| Compound | Space group | Case | Functional | Result |
|---|---|---|---|---|
| W2MoAl2Si4 | C222 | - | r²SCAN | magnetic moment 0.0 μ_B/atom |
| Ca2AlSbO6 | P21/c | (11-1) surface | r²SCAN | surface energy γ 1.5 J m⁻² |
| SiN2 | Pa-3 | (100) surface | r²SCAN | valence band maximum below the vacuum level 6.1 eV |
| PbSe2 (001) surface | I4/mcm | - | r2SCAN+rVV10 | surface energy γ 0.5 J m⁻² |
| CuAu-ordered GaAlAs2 (001) surface | - | - | r²SCAN | surface energy γ 0.9 J m⁻² |
| FeBe4Al | F-43m | - | LDA | density 3.88 g/cm³; N(EF) 0.62 per eV per atom |
| CsRbInSb2 | Pnma | - | r2SCAN+rVV10 | volume 42 Å^3/atom |
| KGaAl2SnP4 | P3m1 | - | HSE06 | calculated direct gap Eg^dir 2.08 eV |
| CoN | F-43m | - | r²SCAN | bulk modulus B 198 GPa |
| CsRb3Ba4Fe2Nb6O24 | R3m | - | r2SCAN+U | E_form -2.8 eV/atom |
| CsYHf2Te6 | Cmc21 | - | HSE06 | calculated Eg 1.0 eV |
| Cu2Be4SiO8 | P42/mcm | - | HSE06, on the structure from r2SCAN+U | high-frequency dielectric constant ε∞ 3.48 |
| MgNiO2 (100) surface | P42/mmc | - | r2SCAN+U | surface energy γ 1.1 J m⁻² |
| AlSbTeS2 | Cmc21 | - | optB88-vdW | volume 28 Å^3/atom |
| Se8S | P2/c | temperature: 600, bands: hse06, carriers: holes, doping: 19 | AMSET without the carriers' screening of phonons (r2SCAN's bands fitted to HSE06's, with spin-orbit coupling) | AMSET hole drift mobility at T = 600 K 51 cm2/V·s; AMSET-calculated p-type mobility at 600 K along the axis with the second-highest mobility 44 cm2/V·s; fraction of hole scattering due to polar phonons in the pure crystal at 600 K 67 %; polar optical phonon scattering rate of holes in the pure crystal at 600 K 26.3 per ps; μh (p = 10¹⁹ cm⁻³, 600 K, AMSET) 27 cm2/V·s; p-type conductivity at p = 10¹⁹ cm⁻³ and 600 K (AMSET) 44 S/cm |
| Bi6MoO12 | R-3 | temperature: 900, bands: hse06, carriers: electrons, doping: 19 | AMSET without the carriers' screening of phonons (r2SCAN's bands fitted to HSE06's, with spin-orbit coupling) | Seebeck coefficient calculated with AMSET at 900 K and an electron concentration of 10¹⁹ cm⁻³ -505 uV/K; peak n-type thermoelectric power factor S²σ at 900 K from AMSET 3.3 μW/(cm K²); AMSET-calculated best-axis power factor (PF) at 900 K, maximized over electron concentration 4.3 μW/(cm K²); thermoelectric power factor (PF) anisotropy ratio, best/worst axis, with electron doping optimised for the best axis (AMSET, T = 900 K) 2.5; ZT at optimal n-type doping (T = 900 K, assumed κL) 0.26 |
| Zr3B3N | R-3m | spin-orbit: if heavy | phonons alone in r2SCAN, at 300 K | resistivity due to phonon scattering at room temperature, calculated with the r2SCAN functional and any correction for spin-orbit interaction 25.00 micro-ohm cm; electron MFP at room temperature (r²SCAN, incl. SOC correction if any) 10.8 nm |
| Ag2ZnSiTe4 | Pc | temperature: 600, bands: hse06, carriers: electrons, doping: 19 | strained cells' stresses (r2SCAN) | longitudinal (P-wave) modulus fed into AMSET 69 GPa |
| MgSnSbAs (013) surface | I212121 | - | r²SCAN | surface energy γ 0.6 J m⁻² |
| Ca3MgAl6O12 | R3m | - | r²SCAN | magnetic moment 0.0 μ_B/atom |
| TmTh2Pt2AgSn3 | P3m1 | temperature: 300, carriers: holes, doping: 19 | r²SCAN | AMSET-calculated p-type mobility at room temperature along the axis with the second-highest mobility 837 cm2/V·s; fraction of hole scattering due to polar phonons in the pure crystal at room temperature 79 %; polar optical phonon scattering rate of holes in the pure crystal at room temperature 5.7 per ps; μh (p = 10¹⁹ cm⁻³, 300 K, AMSET) 394 cm2/V·s; p-type conductivity at p = 10¹⁹ cm⁻³ and 300 K (AMSET) 631 S/cm; maximum p-type power factor along the best axis at room temperature from AMSET 52.1 μW/(cm K²) |
| Sn2SbTe3 | P-3m1 | start: r²SCAN | G0W0@r2SCAN | excited-electron lifetime at 2 eV from one-shot GW 6.8 fs; electron λ_inel (2 eV, G₀W₀) 7.4 nm; G0W0 hole lifetime at 2 eV 13.2 fs; inelastic mean free path (IMFP) of 2 eV holes from G₀W₀ 12.0 nm; electron λ_inel (5 eV, G₀W₀) 2.0 nm |
| LiNiAsO4 | P2/c | - | r2SCAN+U | magnetic moment 0.0 μ_B/atom |
| CuHg2GaTe4 | Pmn21 | - | HSE06 | calculated Eg 0.6 eV |
| Cs6HgTl6Ge6 | R-3 | - | PBEsol | bulk modulus B 7 GPa |
| CuGaSnTe4 | I-4 | - | HSE06 | volume 32 Å^3/atom |
| ZrTiN2 | I41/amd | spin-orbit: if heavy | anisotropic Eliashberg theory in r2SCAN | anisotropic Eliashberg Tc (r2SCAN, with any spin-orbit correction) 16.7 K |
| HgZn3Te4 | I-42m | carriers: both | HSE06 | HSE06 conduction-band effective mass in the light-mass direction 0.10 m₀; largest principal electron effective mass (HSE06) 0.11 m₀; electron density-of-states effective mass (HSE06) 0.10 m₀; assured m*_DOS,e (HSE06) 0.10 m₀; HSE06 Fermi surface complexity factor for electrons 0.9; assured Fermi surface complexity factor for electrons from HSE06 0.9 |
| SrCu2O3 | Cmmm | - | r2SCAN+U | density 5.50 g/cm³; E_compound − E_competing phases 10 meV atom⁻¹ |
| Sr2CuNb5O10 | Pma2 | - | r²SCAN | shear modulus μ 79 GPa; elastic modulus (E) 205 GPa |
| Cu2MgGeTe4 | I-42m | - | r2SCAN+rVV10 | magnetic moment 0.0 μ_B/atom |
| SrTi2O5 | C2 | - | HSE06 | calculated direct gap Eg^dir 4.08 eV; calculated band gap in the presence of spin-orbit coupling 3.45 eV |